Calculated properties

the surface reaction CHCHCHCH(CH)O* + O* ⟶ CHCHCHCH(C)O* + OH* on the Mo(111) slab was studied in harmonic transition-state theory on RPBE//rev-vdW-DF2, where its log10 of the forward rate constant in s⁻¹ at 200 °C, per site at unit coverages equals 5.2, its log10 of the forward rate constant in s⁻¹ at 300 °C, per site at unit coverages equals 6.6, its log10 of the forward rate constant in s⁻¹ at 400 °C, per site at unit coverages equals 7.6 and its log10(k_rev/s⁻¹) at 300 °C, per site at unit coverages equals 4.0.
the reaction Rh(C2H4)2(Cp)* → Rh(C2H4)(Cp)* + C2H4* on Al/Rh-terminated RhAl(110) was studied in harmonic transition-state theory on rev-vdW-DF2 (remark: this method missed its lab check on barriers; only an estimate, as no saddle converged), where its log₁₀ of the forward rate constant k_f (s⁻¹) at 200 °C equals 0.2, its log₁₀ of the forward rate constant k_f (s⁻¹) at 300 °C equals 2.8, its log₁₀ of the forward rate constant k_f (s⁻¹) at 400 °C equals 4.7, its log10(k_rev/s⁻¹) at 300 °C, per site at unit coverages equals -11.0 and its common logarithm of the reaction probability per molecule striking the surface from the gas at 300 °C equals -8.0.
the reaction Ta((CH3)3CNH)(NH2)* → Ta((CH3)3CN)(NH2)* + H* on N-terminated ε-TaN(10-11) was studied in harmonic transition-state theory on RPBE//rev-vdW-DF2 (remark: the barrier may be too low, as DFT didn't follow the whole path), where its log₁₀ of the forward rate constant k_f (s⁻¹) at 200 °C equals 9.1, its log₁₀ of the forward rate constant k_f (s⁻¹) at 300 °C equals 10.0, its log₁₀ of the forward rate constant k_f (s⁻¹) at 400 °C equals 10.6 and its log10(k_rev/s⁻¹) at 300 °C, per site at unit coverages equals -0.7.
the reaction Ru(C2H5)Cp(CO)2* + O* → Ru(CH3CH)Cp(CO)2* + OH* on Ru(10-15) was studied in harmonic transition-state theory on optB88-vdW//rev-vdW-DF2 (remark: the same calculation in rev-vdW-DF2 missed its lab check on barriers), where its log10 of the forward rate constant in s⁻¹ at 200 °C, per site at unit coverages equals -11.8, its log10 of the forward rate constant in s⁻¹ at 300 °C, per site at unit coverages equals -7.4, its log10 of the forward rate constant in s⁻¹ at 400 °C, per site at unit coverages equals -4.3 and its log10(k_rev/s⁻¹) at 300 °C, per site at unit coverages equals -10.2.
the reaction Ir(MeCp)(chd)* + O* → Ir(cyclo[CH2CHCHCHCHCH])(MeCp)* + OH* on Ir(111) precovered with 7.4 O per nm² (1.61 nm² cell, chd: 1,3-cyclohexadiene) was studied in harmonic transition-state theory on RPBE//rev-vdW-DF2 (remark: an adsorbed state may be short-lived; the barrier may be too high, as the path starts above the reactants' lowest state; may be too fast, as any rise to the separated fragments isn't counted), where its log10 of the forward rate constant in s⁻¹ at 200 °C, per site at unit coverages equals 11.1, its log10 of the forward rate constant in s⁻¹ at 300 °C, per site at unit coverages equals 11.6 and its log10 of the forward rate constant in s⁻¹ at 400 °C, per site at unit coverages equals 12.0.
Within harmonic transition-state theory on optB88-vdW//rev-vdW-DF2, the reaction SiHBr* → SiBr* + H* on Si/Ti-terminated C54-TiSi2(131) (axes a < b < c) (remark: the same calculation in rev-vdW-DF2 missed its lab check on barriers; further bonds break past the saddle) is found to have a log₁₀ of the forward rate constant k_f (s⁻¹) at 200 °C of 6.7, a log₁₀ of the forward rate constant k_f (s⁻¹) at 300 °C of 8.0 and a log₁₀ of the forward rate constant k_f (s⁻¹) at 400 °C of 8.9.
Within harmonic transition-state theory on optB88-vdW//rev-vdW-DF2, the reaction Si(CH3)(OCH(CH2N(CH3)2)(CH3))* → SiOCH(CH2N(CH3)2)(CH3)* + CH3* on Ni(111) (remark: the same calculation in rev-vdW-DF2 missed its lab check on barriers) is found to have a log₁₀ of the forward rate constant k_f (s⁻¹) at 200 °C of 1.7, a log₁₀ of the forward rate constant k_f (s⁻¹) at 300 °C of 3.6, a log₁₀ of the forward rate constant k_f (s⁻¹) at 400 °C of 5.0 and a log10(k_rev/s⁻¹) at 300 °C, per site at unit coverages of 7.0.
Within harmonic transition-state theory on RPBE//rev-vdW-DF2, the reaction CuI* + BH2* → Cu* + BH2I* on Cu(111) (remark: no saddle was found on the path; a reactant or product has no intact minimum) is found to have a log10 of the forward rate constant in s⁻¹ at 200 °C, per site at unit coverages of 9.5, a log10 of the forward rate constant in s⁻¹ at 300 °C, per site at unit coverages of 10.2 and a log10 of the forward rate constant in s⁻¹ at 400 °C, per site at unit coverages of 10.7.
Within harmonic transition-state theory on r2SCAN+rVV10//rev-vdW-DF2, the reaction Ti(N(CH3)2)2Cl2* + Al(CH3)2* → Ti(N(CH3)2)2Cl* + Al(CH3)2Cl* on Al-terminated Al3Ti(110) (remark: the same calculation in rev-vdW-DF2 missed its lab check on barriers; may include the slab's own magnetism; further bonds break past the saddle) is found to have a log10 of the forward rate constant in s⁻¹ at 200 °C, per site at unit coverages of 5.9, a log10 of the forward rate constant in s⁻¹ at 300 °C, per site at unit coverages of 7.1 and a log10 of the forward rate constant in s⁻¹ at 400 °C, per site at unit coverages of 7.8.
the reaction MoO2Cl* → MoO2* + Cl* on Mo/N-terminated β-Mo2N(001) was studied in harmonic transition-state theory on rev-vdW-DF2 (remark: this method missed its lab check on barriers), where its log₁₀ of the forward rate constant k_f (s⁻¹) at 200 °C equals 7.7, its log₁₀ of the forward rate constant k_f (s⁻¹) at 300 °C equals 8.6, its log₁₀ of the forward rate constant k_f (s⁻¹) at 400 °C equals 9.3 and its log10(k_rev/s⁻¹) at 300 °C, per site at unit coverages equals 5.0.
Within harmonic transition-state theory on RPBE//rev-vdW-DF2, the reaction AlH2(hfac)* → AlH(hfac)* + H* on Rh(111) (hfac: hexafluoroacetylacetonate) (remark: the barrier may be too low, as DFT didn't follow the whole path) is found to have a log₁₀ of the forward rate constant k_f (s⁻¹) at 200 °C of 12.4, a log₁₀ of the forward rate constant k_f (s⁻¹) at 300 °C of 12.5, a log₁₀ of the forward rate constant k_f (s⁻¹) at 400 °C of 12.6, a log10(k_rev/s⁻¹) at 300 °C, per site at unit coverages of 5.8 and a common logarithm of the reaction probability per molecule striking the surface from the gas at 300 °C of -0.4.
the reaction SiCH3* + H* → CH4* + Si* on Si-terminated IrSi(011) (axes b < a < c) was studied in harmonic transition-state theory on optB88-vdW//rev-vdW-DF2 (remark: the same calculation in rev-vdW-DF2 missed its lab check on barriers), where its log10 of the forward rate constant in s⁻¹ at 200 °C, per site at unit coverages equals -6.4, its log10 of the forward rate constant in s⁻¹ at 300 °C, per site at unit coverages equals -3.0, its log10 of the forward rate constant in s⁻¹ at 400 °C, per site at unit coverages equals -0.7 and its log10(k_rev/s⁻¹) at 300 °C, per site at unit coverages equals -2.8.
Within harmonic transition-state theory on rev-vdW-DF2, the reaction RuO(OH)* → RuO2* + H* on Ru/Si-terminated CsCl-type RuSi(110) (remark: this method missed its lab check on barriers) is found to have a log₁₀ of the forward rate constant k_f (s⁻¹) at 200 °C of 3.5, a log₁₀ of the forward rate constant k_f (s⁻¹) at 300 °C of 5.2 and a log₁₀ of the forward rate constant k_f (s⁻¹) at 400 °C of 6.4.
dissociation of adsorbed SiF3I into adsorbed SiF3 and an adsorbed I atom on Si-terminated PtSi(011) (axes b < a < c) was studied in harmonic transition-state theory on RPBE//rev-vdW-DF2 (remark: the reactant is unbound in this method, so this means little), where its log₁₀ of the forward rate constant k_f (s⁻¹) at 200 °C equals 7.0, its log₁₀ of the forward rate constant k_f (s⁻¹) at 300 °C equals 7.9 and its log₁₀ of the forward rate constant k_f (s⁻¹) at 400 °C equals 8.6.
Within harmonic transition-state theory on optB88-vdW//rev-vdW-DF2, SiHOCH3* → CH3O* + SiH* on Si-terminated TaSi2(10-12) (remark: the same calculation in rev-vdW-DF2 missed its lab check on barriers; the surface itself rearranges) is found to have a log₁₀ of the forward rate constant k_f (s⁻¹) at 200 °C of 10.2, a log₁₀ of the forward rate constant k_f (s⁻¹) at 300 °C of 10.6 and a log₁₀ of the forward rate constant k_f (s⁻¹) at 400 °C of 10.9.
the bond-breaking step that turns adsorbed CH4 into adsorbed CH3 plus hydrogen adatom on Hf/N-terminated HfN(100) was studied in harmonic transition-state theory on optB88-vdW//rev-vdW-DF2 (remark: the same calculation in rev-vdW-DF2 missed its lab check on barriers; the program warned about an electronic state), where its log₁₀ of the forward rate constant k_f (s⁻¹) at 200 °C equals -0.6, its log₁₀ of the forward rate constant k_f (s⁻¹) at 300 °C equals 1.6, its log₁₀ of the forward rate constant k_f (s⁻¹) at 400 °C equals 3.1 and its log10(k_rev/s⁻¹) at 300 °C, per site at unit coverages equals -2.3.